{"compound": "CuNiTe", "space_group": "No. 216", "method": "LDA", "density of states N(E) averaged over approximately EF ± 0.2 eV [states/eV per atom]": 0.517, "average electron speed at the Fermi level [10⁵ m/s]": 5.925}
{"compound": "MnPtGe", "space_group": "P-6m2", "system": "(11-20) surface, 8.5 Å film", "method": "r²SCAN", "density of states N(E) averaged over approximately EF ± 0.2 eV [states/eV per atom]": 0.447, "spin polarisation of the electronic states near the Fermi level [%]": -30.71, "maximum atom-resolved spin moment [μB]": 4.106}
{"compound": "LaIr2Al2", "system": "(100) film, about 8 Å thick (on the ordered crystal's own axes), with Cd for the outermost Al", "method": "HISS", "density of states N(E) averaged over approximately EF ± 0.2 eV [states/eV per atom]": 0.350}
{"compound": "SrAg5In", "system": "(100) film, about 7 Å thick, with Hg for the outermost Ag", "method": "PBEsol", "remark": "doubtful", "density of states N(E) averaged over approximately EF ± 0.2 eV [states/eV per atom]": 0.293}
{"compound": "WSi2C3", "space_group": "I-4m2", "system": "(100) surface, 9.3 Å film", "method": "r²SCAN", "density of states N(E) averaged over approximately EF ± 0.2 eV [states/eV per atom]": 0.254}
{"compound": "Al4CuAg2Ir", "space_group": "No. 156", "system": "(11-20) face, d_slab = 10.5 Å", "method": "r²SCAN", "remark": "doubtful: the cells may differ in a second way, such as a distortion that only some of them made, so their differences needn't come from the stated change", "density of states N(E) averaged over approximately EF ± 0.2 eV [states/eV per atom]": 0.327}
{"compound": "Sn3Si6C", "space_group": "No. 44", "method": "PBEsol", "density of states N(E) averaged over approximately EF ± 0.2 eV [states/eV per atom]": 0.132, "GH [GPa]": 42.99, "VRH Young's modulus [GPa]": 109.4, "νH": 0.273, "HV (empirical estimate) [GPa]": 6.492, "polycrystalline longitudinal sound velocity [km/s]": 5.764}
{"compound": "MnLaSi", "space_group": "No. 129", "system": "(100) face, d_slab = 4.0 Å", "method": "PBEsol", "density of states N(E) averaged over approximately EF ± 0.2 eV [states/eV per atom]": 0.670, "spin polarisation of the electronic states near the Fermi level [%]": -39.70, "maximum atom-resolved spin moment [μB]": 1.972}
{"compound": "AlAu2Sc", "space_group": "No. 225", "system": "(110) face, d_slab = 9.2 Å", "method": "vdW-DF-cx", "density of states N(E) averaged over approximately EF ± 0.2 eV [states/eV per atom]": 0.504}
{"compound": "LaRuSn3", "space_group": "I4mm", "system": "(100) surface, 9.5 Å film", "method": "r²SCAN", "remark": "doubtful", "density of states N(E) averaged over approximately EF ± 0.2 eV [states/eV per atom]": 0.578}
{"compound": "NiCu2Sn4", "space_group": "R-3m", "system": "(0001) surface, 8.8 Å film", "method": "LDA", "density of states N(E) averaged over approximately EF ± 0.2 eV [states/eV per atom]": 0.675}
{"compound": "NiInSb", "space_group": "No. 216", "system": "(110) face, d_slab = 4.4 Å", "method": "HSE06", "density of states N(E) averaged over approximately EF ± 0.2 eV [states/eV per atom]": 0.345}